Calculated properties

Task: estimate the r2SCAN+rVV10 result for a (100)-oriented surface of sodium tantalum tungsten selenide (Na5TaWSe8) (P-4).
Answer: E_surf 0.3 J/m2

Task: estimate the r2SCAN+rVV10 result for the (001) Sr3Bi3Ge3(OH)2Se9F surface (C2/m).
Answer: E_surf 0.1 J/m2